Calculated properties

With RPBE//rev-vdW-DF2, we obtain for Al(CH₃)₃ on Al/Sc-terminated Al₃Sc(111) with preadsorbed acac (2.5 nm⁻²) (2.03 nm² cell, acac: acetylacetonate) (remark: the same calculation in rev-vdW-DF2 missed its lab check on clean surfaces; the layer rearranges into a higher form than its reference, and a lower one may exist) an E_ads (negative if bound) of 0.35 eV.

With rev-vdW-DF2//r²SCAN+rVV10, we obtain for Si(OEt)4 adsorbed on hydroxylated α-Al2O3(0001), with 15.3 bridging OH per nm² (molecular adsorption, coverage 0.73 nm⁻²) (remark: not checked against measurements) an adsorption energy E_ads (negative = exothermic) of -0.99 eV.

With r²SCAN+rVV10//rev-vdW-DF2, we obtain for PF₃ adsorbed on Ru(0001) with an N precoverage of 3.8 nm⁻² (A = 1.59 nm²) (remark: the same calculation in rev-vdW-DF2 missed its lab check on clean surfaces) an E_ads (negative if bound) of -2.05 eV.

With rev-vdW-DF2//r²SCAN+rVV10, we obtain for CF2 adsorbed on bare α-MoO3(010) (coverage 0.77 per nm², intact) (remark: not checked against measurements; electrons probably enter the slab's conduction band, so it's sensitive to the cell and method) an adsorption energy E_ads (negative = exothermic) of -2.17 eV.

Calculations on adsorbed N₂H₄ on a fluorinated monoclinic HfO₂ (-111) surface carrying 18.3 F atoms per nm² (molecular adsorption, coverage 0.76 nm⁻²) with ωB97M-V//r²SCAN+rVV10 (remark: not checked against measurements; the surface is metastable, as it has a lower form; a bond of the surface opens) yield an adsorption energy E_ads (negative = exothermic) of -1.66 eV.

With rev-vdW-DF2//r²SCAN+rVV10, we obtain for amorphous Si₃N₄ with 4.3 NH₂ and 4.3 NH per nm², with adsorbed N₂H₄ (molecular adsorption, coverage 0.86 nm⁻²) (remark: not checked against measurements; one small patch, and a learned potential made the glass; the surface is metastable, as it has a lower form) an adsorption energy E_ads (negative = exothermic) of -0.80 eV.

With RPBE//rev-vdW-DF2, we obtain for N₂H₄ adsorbed on Mo(110) with an F precoverage of 7.1 nm⁻² (A = 1.12 nm²) (remark: the same calculation in rev-vdW-DF2 missed its lab check on clean surfaces; the layer rearranges into a higher form than its reference, and a lower one may exist) an E_ads (negative if bound) of -0.81 eV and a ΔΔE_ads vs. clean surface (positive = weaker binding) of 0.10 eV.

With r²SCAN+rVV10, we obtain for GaEt3 adsorbed on dried amorphous SiO2, with strained, exposed Si and 1.4 free OH per nm² (coverage 0.69 per nm², intact) (remark: this method missed its lab check; one small patch, and a learned potential made the glass; the surface is metastable, as it has a lower form; at best metastable, as a reacted form is lower in r2SCAN+rVV10) an adsorption energy E_ads (negative = exothermic) of -0.91 eV.

Calculations on NHNH on W(110) with optB88-vdW//rev-vdW-DF2 (remark: the same calculation in rev-vdW-DF2 missed its lab check) yield an E_ads (negative if bound) of -3.80 eV and a formation energy relative to NH₃(g) and H₂(g) of -0.63 eV.

With RPBE//rev-vdW-DF2, we obtain for rhodium acetylacetonate Rh(acac)3 on rhodium (111) precovered with hydrogen at 7.6 atoms/nm² (1.57 nm² cell, acac: acetylacetonate) (remark: the same calculation in rev-vdW-DF2 missed its lab check on clean surfaces) an E_ads (negative if bound) of 1.92 eV and a ΔΔE_ads vs. clean surface (positive = weaker binding) of 0.37 eV.

With rev-vdW-DF2, we obtain for C₂H₄ on Pt(111) (remark: this method missed its lab check) an E_ads (negative if bound) of -1.49 eV and a formation energy relative to CH₄(g) and H₂(g) of 0.86 eV.

Calculations on Sn(NMe2)4 adsorbed on chlorinated rutile TiO2(110), with 2.6 terminal Cl and 2.6 bridging Cl per nm² (molecular adsorption, coverage 0.87 nm⁻²) with r²SCAN+rVV10 (remark: not checked against measurements; the gap nearly closes, so it's sensitive to the cell and method; depends on the slab's thickness; a bond of the surface opens) yield an adsorption energy E_ads (negative = exothermic) of -1.22 eV.

With r²SCAN+rVV10, we obtain for MeOH adsorbed on 4H-SiC(0001), with one OH on each top Si atom (coverage 1.02 per nm², intact) (remark: not checked against measurements; an idealized termination) an adsorption energy E_ads (negative = exothermic) of -0.52 eV.

With r²SCAN+rVV10, we obtain for C₂H₆ on Si₀.₅Ge₀.₅(100) with mixed Si–Ge dimers, OH on the Si end and H on the Ge end, on alternate sides of the row (molecular adsorption, coverage 0.82 nm⁻²) (remark: not checked against measurements; one random arrangement of the alloy) an adsorption energy E_ads (negative = exothermic) of -0.24 eV.

With rev-vdW-DF2//r²SCAN+rVV10, we obtain for adsorbed NO on a fluorinated monoclinic ZrO₂ (-111) surface carrying 18.0 F atoms per nm² (molecular adsorption, coverage 0.75 nm⁻²) (remark: not checked against measurements; the surface is metastable, as it has a lower form) an adsorption energy E_ads (negative = exothermic) of -0.37 eV.

With r²SCAN+rVV10//rev-vdW-DF2, we obtain for CH₃CHCH₂/RuSi(110) (CsCl-type, Ru/Si-terminated) (remark: the same calculation in rev-vdW-DF2 missed its lab check) an E_ads (negative if bound) of -1.03 eV and a formation energy relative to CH₄(g) and H₂(g) of 2.14 eV.